Computed values

We ran r2SCAN meta-GGA on a (100)-oriented ordered InP0.5Sb0.5 surface (#5) (4.4 Å thin film) and found that its calculated smallest direct gap is 1.779 eV.

When the (0001) surface of RhCu2 (P-3m1) (12.5 Å film) is calculated with r2SCAN meta-GGA, the work function is 5.0 eV.

We ran r2SCAN meta-GGA on Mn substituting for Pd in L12 Pd3Sn (Pm-3m) (1 in 24) (remark: doubtful: the moment doesn't fit the electron count, so bands are partly filled on this k-mesh) and found that its net spin moment of the cell is 4.111 μB and its largest spin moment on one atom is 4.244 μB.

We ran HSE06 hybrid DFT on the (10-11) surface of Pt3Ag2 (R-3m) (7.2 Å film) and found that its density of states within about 0.2 eV of the Fermi level is 0.685 states/eV per atom.